tetragonal bismuth oxybromide, 2D slab, 1L by r²SCAN+D3(BJ) → energy of cleavage 0.32 J/m²
trigonal Ag2HfCl6 [No. 162], 2D slab, 4-layer by HSE06+D3 → energy of cleavage 0.15 J/m²
trigonal Ca2PbI6 [No. 162], 2D slab, 2-layer by DFT-LDA → energy of cleavage 0.18 J/m²
GeP [P-3m1], sheet, 1 layer by DFT-LDA → energy of cleavage 0.42 J/m²
monoclinic Mo2STe3 [No. 12], 2D slab, 1L by r²SCAN+rVV10 → energy of cleavage 0.35 J/m²
trigonal CdI2 (cadmium iodide) [No. 164], 2D slab, 2-layer by HSE06+D3 → energy of cleavage 0.14 J/m²
monoclinic CuAlTe2 (copper aluminum ditelluride) [No. 6], 2D slab, 1L by rVV10 → energy of cleavage 0.37 J/m²
monoclinic SnSSe [No. 10], 2D slab, 1L by PET-OMat-S+D3(BJ) (machine-learned potential) → energy of cleavage 0.33 J/m²
orthorhombic MoSTe [No. 59], 2D slab, 1L by r²SCAN+D3(BJ) → energy of cleavage 0.41 J/m²
monoclinic ZrTiTe4 [No. 12], 2D slab, 2-layer by rev-vdW-DF2 (remark: doubtful: two programs disagree under rev-vdW-DF2) → energy of cleavage 0.42 J/m²
monoclinic In2Ga2S3Se [No. 8], 2D slab, 1L by r²SCAN+D3(BJ) → energy of cleavage 0.26 J/m²
monoclinic TaMo2S6 [No. 8], 2D slab, 1L by r²SCAN+D3(BJ) → energy of cleavage 0.49 J/m²